When a $\mathrm{V_{In}}$[0] center (next to 1 As and 3 P) in In$_{3}$NPAs (space group P3m1) (36 atoms per supercell) is calculated with PBE, the theoretical ε(lowest unoccupied) − ε(highest occupied) is 0.000 eV. When Cu2HgSnS4 (space group I-42m) is calculated with SCAN, the theoretical ε(lowest unoccupied) − ε(highest occupied) is 0.033 eV. We ran GFN1-xTB (tight binding) on a $\mathrm{V_{Se}}$[0] center (site 2 of 4) in ordered W$_{0.75}$Mo$_{0.25}$Se$_{2}$ (space group Imm2) (24 atoms per supercell) and found that its theoretical ε(lowest unoccupied) − ε(highest occupied) is 0.180 eV. We ran B3LYP on N substituting for Se (site 1 of 3) in nevskite (BiSe) (space group P-3m1) (1 in 18) and found that its theoretical ε(lowest unoccupied) − ε(highest occupied) is 0.000 eV. We ran PBEsol on a $\mathrm{Al_{Si}}$ center (next to 3 Ge and 1 Si) in ordered Si$_{0.5}$Ge$_{0.5}$ (space group R3m) (+2.4% biaxial strain in the (0001) plane (cubic {111}), 1 in 16 substituted) and found that its theoretical ε(lowest unoccupied) − ε(highest occupied) is 0.000 eV and its theoretical largest energy gap near the Fermi level is 0.233 eV. In the lab, Si0.5Ge0.5 (alloy, amorphous) shows an optical gap of 1.43 eV (film, hydrogenated a-Si,Ge:H, about 50 at.% Ge, magnetron sputtered, Tauc plot). When a $\mathrm{Cd_{In}}$ center in cubic indium nitride (substituted fraction x = 1/16) is calculated with PBEsol, the theoretical ε(lowest unoccupied) − ε(highest occupied) is 0.000 eV. We ran PBEsol on SnPbSTe (space group R3m) and found that its theoretical ε(lowest unoccupied) − ε(highest occupied) is 0.128 eV. We ran rev-vdW-DF2 on ordered MoS$_{1.5}$Te$_{0.5}$ (space group P3m1) and found that its theoretical ε(lowest unoccupied) − ε(highest occupied) is 0.000 eV. When a $\mathrm{N_{O}}$ center (next to 2 Si) in TiSi$_{2}$O$_{6}$ (space group C222) (x_N = 16.7%) is calculated with PBE0+D3(BJ)-ATM, the theoretical ε(lowest unoccupied) − ε(highest occupied) is 2.942 eV, the M$_{tot}$ per cell is 1 μB and the maximum site-projected spin moment is 0.534 μB. We ran PBE on a $\mathrm{N_{Se}}$ center in MoSeTe (space group P-6m2) (substituted fraction x = 1/8) (remark: doubtful: the moment doesn't fit the electron count, so bands are partly filled on this k-mesh) and found that its theoretical ε(lowest unoccupied) − ε(highest occupied) is 0.000 eV. When TaNbAsP (space group Cm) is calculated with HSE06, the theoretical ε(lowest unoccupied) − ε(highest occupied) is 0.084 eV. When a $\mathrm{Al_{Si}}$ center (site 3 of 4) in ordered Sn$_{0.2}$Ge$_{0.4}$Si$_{0.4}$ (space group Cm) (substituted fraction x = 1/12) is calculated with PBE, the theoretical ε(lowest unoccupied) − ε(highest occupied) is 0.000 eV.